crystal; symmetry; system; method; remark; result
La2Ag2SiZn; P3m1; -; DFT-HSE06; doubtful: it includes the strain energy of another functional's geometry; formation enthalpy -0.43 eV atom⁻¹
Cd5ZnS2Te4; #156; -; DFT-r2SCAN; -; electron effective mass m* 0.12 m_e
CaYPt2; P4/mmm; +0.75% uniaxial strain along [001]; DFT-PBEsol; without LO-TO splitting; highest Γ-point phonon frequency 233 1/cm
ordered BaCaSi0.5Ge0.5Te4; #6; -; DFT-HSE06; without LO-TO splitting; highest Γ-point phonon frequency 382 1/cm